## chalcopyrite CuGaSe2(110), 7.9 Å thick film
GGA-PBE results
CBM depth below vacuum: 3.94 eV
lab value: CuGaSe2 (I-42d): electron affinity = 4 eV

## monoclinic Bi3S2SbTe4(010) (Cm, No. 8), 4.2 Å thick film
DFT-LDA results
CBM depth below vacuum: 3.82 eV

## stishovite (SiO2) (P42/mnm), (001) surface, 16.2 Å film
r²SCAN results
CBM depth below vacuum: 3.54 eV
lab value: SiO2 (amorphous): electron affinity = 0.9 eV (298 K)

## rhombohedral Bi2MnSe2Te2 (R3m, No. 160), free-standing 2D crystal, 1 monolayer
vdW-DF results
remark: doubtful
CBM depth below vacuum: 3.70 eV

## zinc-blende GeSi(110), H-passivated thin film, t = 5.9 Å
PBE+D2 results
CBM depth below vacuum: 3.17 eV

## STeTi, Te_Ti^{0} center in a sheet, 36-atom simulation cell, biaxially strained in-plane by +3%
AM05 results
remark: doubtful
CBM depth below vacuum: 4.77 eV

## monoclinic Al5As3P2(010) (Cm, No. 8), 4.0 Å thick film
GGA-PBEsol results
CBM depth below vacuum: 3.82 eV

## WSSe, sheet
GGA-PBE results
remark: doubtful
CBM depth below vacuum: 3.41 eV